Calculated properties

LAK on r2SCAN geometries predicts that a Zn atom (neighbours O at 1.94, 2.07 and 2.08 Å; nearest metal In at 2.82 Å; 1.66 Å from the defect) with the most spin in its sphere at an O vacancy holding one H (charge 0; as H on metal; the missing O was bonded to 1 In, 1 Ga and 1 Zn; nearest metals Zn at 1.7 Å, In at 2.1 Å, Ga at 2.5 Å, Zn at 3.2 Å and Zn at 3.5 Å) in amorphous InGaZnO4 (cooled at 270 K/ps) (remark: not checked against measurements; a learned potential made the glass; the isotropic part lacks core polarization; this form is never the stable one in HSE06) has an isotropic ⁶⁷Zn hyperfine coupling of 406 MHz, a principal ⁶⁷Zn hyperfine value (smallest in size) of 395 MHz, a principal ⁶⁷Zn hyperfine value (middle in size) of 396 MHz and a principal ⁶⁷Zn hyperfine value (largest in size) of 428 MHz. rev-vdW-DF2//r2SCAN+rVV10 gives the removal of one surface atom as RuO4(g) on initially bare Ru(0001), after adsorbing 23.8 O per nm² (0.76 nm² cell) (remark: not checked against measurements; a rebuilt layer, which a real surface needn't reach; an upper bound; r2SCAN+rVV10's magnetism here may be an artefact) a removal energy (at the easiest site found, with any ligands taken from the surface) of 1.84 eV. scalar-relativistic PBE0 predicts that an isolated pair of neutral Sr and I atoms (lowest electronic state found, relative to the separate atoms) (remark: not checked against measurements) has an interaction energy (0.8 Å apart) of 613.1 eV, an interaction energy (0.9 Å apart) of 390.2 eV, an interaction energy (1 Å apart) of 260.3 eV, an interaction energy (1.1 Å apart) of 179.3 eV, an interaction energy (1.2 Å apart) of 125.0 eV and an interaction energy (1.3 Å apart) of 87.95 eV. rev-vdW-DF2 predicts that an overlayer of CN on the N-terminated (10-11) surface of ε-TaN (1.12 nm² surface supercell) (remark: not checked against measurements) has a mean formation energy per adsorbate (0.9 per nm², against CH4(g), NH3(g) and H2(g)) of 0.84 eV, a mean formation energy per adsorbate (1.8 per nm², against CH4(g), NH3(g) and H2(g)) of 0.89 eV, a mean formation energy per adsorbate (3.6 per nm², against CH4(g), NH3(g) and H2(g)) of 1.04 eV, a mean formation energy per adsorbate (4.5 per nm², against CH4(g), NH3(g) and H2(g)) of 1.36 eV, a mean formation energy per adsorbate (5.4 per nm², against CH4(g), NH3(g) and H2(g)) of 1.56 eV and a mean formation energy per adsorbate (7.1 per nm², against CH4(g), NH3(g) and H2(g)) of 1.95 eV. DFT-r2SCAN predicts that C on O's site next to interstitial H in alpha-quartz SiO2 (space group P3221) (charge +1, atom: Si with 3 O at 1.59 to 1.61 Å and 1 C at 1.87 Å, 1.9 Å from the defect) has a Bader charge of Si (ground state) of 3.16 e and a change in the Bader charge of Si (from the perfect crystal) of -0.07 e. rev-vdW-DF2 predicts that the band of the symmetric Si-H stretch of SiH3 bonded to Si (one mode per cell) at the reacting site after the step Si2H6(g) → Si2H5* + H* (at an adatom and the nearest rest atom (bare Si and bare Si)) on clean Si(111)-2×2 with adatoms (1.5 nm² supercell) (remark: not checked against measurements; the product may have lower forms) has an infrared intensity (per cell, field normal to the surface) of 0.5 km/mol. HSE06-D3(BJ)//r2SCAN+rVV10 predicts that the reaction La(Me2amd)3* → La vacancy + La(Me2amd)3(g) (Me2amd = N,N'-dimethylacetamidinate) at a top La atom (originally bonded to 9 F) on LaF3(0001) (surface unit cell of 1.33 nm²) (remark: not checked against measurements; a state may be metastable; crowded by its periodic images) has a desorption energy of the etch product of 4.05 eV. a collision-limit estimate on PBE0-D3(BJ) predicts that the gas-phase reaction GaBr3(NMe3) → GaBr3 + NMe3 (remark: not checked against measurements) has a log10 of an upper bound on the high-pressure rate constant in s⁻¹ (200 °C) of 2.7, a log10 of an upper bound on the high-pressure rate constant in s⁻¹ (300 °C) of 5.5 and a log10 of an upper bound on the high-pressure rate constant in s⁻¹ (400 °C) of 7.5. ωB97M-V//ωB97X-D3(BJ) predicts that the gas-phase dissociation TiCl3(OSiMe3)⁻ → TiCl3 + OSiMe3⁻ (remark: not checked against measurements) has a dissociation energy at 0 K of 4.26 eV. HSE06 (partly with r2SCAN force constants) + T-matrix and Boltzmann transport gives oxygen on a lattice site (OGe) in germanium-I (q = -2, off-site relaxation to a geometry resembling O_i + neighboring vacancy, w/o free-carrier scattering) (remark: the same calculation in r2SCAN missed its lab check on dopants that give free carriers; rough, as it's largely extrapolated to long waves; rough, as its electronic state depends on the k-points; rough, as an atom is too loosely held to be harmonic; rough, as it relaxed to another structure than r2SCAN's; that move may be an artifact of one k-point) a lattice thermal conductivity at 300 K (1e21 defects/cm³) of 8.16 W/(m K). DFT-r2SCAN predicts that Mg on B's site in zinc-blende BP (space group F-43m) (charge -1) has an on-site force constant of Mg (in any direction) of 15.9 eV/Å². DFT-PBEsol gives wurtzite AlN doped with 4.17% Y on the cation sites (0 GPa, Al46Y2N48 quasirandom supercell, single configuration) (remark: the same calculation in r2SCAN+rVV10 missed its lab check) an electromechanical coupling kt² of 8.6 %. r2SCAN+rVV10 predicts that the reaction N-H* + GaEt3 → N-GaEt2* + C2H6 (first ligand exchange) on β-Si3N4 (0001) surface with NH2 and NH densities of 6.0 and 6.0 nm⁻², respectively (surface cell area 1.50 nm²) has a length of the new Ga-N bond in the product of 1.83 Å. PBEsol (partly with r2SCAN force constants) + T-matrix and Boltzmann transport gives an interstitial phosphorus atom (P_i) in 3C-carborundum (charge +5, defect conc. 1E20 cm-3, w/o free-carrier scattering) (remark: the same calculation in r2SCAN missed its lab check on dopants that give free carriers; the defect's scattering is probably a little low; may not be converged in the phonon mesh) a lattice thermal conductivity at 300 K (free paths limited by boundaries to 20 nm) of 24.4 W/(m K), a lattice thermal conductivity at 300 K (free paths limited by boundaries to 100 nm) of 46.0 W/(m K) and a lattice thermal conductivity at 300 K (free paths limited by boundaries to 1000 nm) of 71.4 W/(m K). r2SCAN+rVV10 gives the etch step CH3F(g) → CH3 (on 1 O) + F (on 1 Hf) (CH3F breaking its C-F bond) on clean amorphous HfO2 surface (surface unit cell of 1.19 nm²) (remark: not checked against measurements; one patch of a glass that a learned potential made) an adsorption energy before reaction (negative if bound) of -1.06 eV and a reaction energy (from the separated reactants to the product) of -1.96 eV. harmonic transition-state theory on r2SCAN+rVV10//rev-vdW-DF2 predicts that acac* → CH3C(O)CHC(CH2)O* + H* on the Mo(111) surface (acac: acetylacetonate) (remark: the same calculation in rev-vdW-DF2 missed its lab check on barriers) has a log10 of the forward rate constant in s⁻¹ (200 °C) of 10.2, a log10 of the forward rate constant in s⁻¹ (300 °C) of 10.6, a log10 of the forward rate constant in s⁻¹ (400 °C) of 10.9 and a log10 of the backward rate constant in s⁻¹ (300 °C, per site at unit coverages) of 5.1.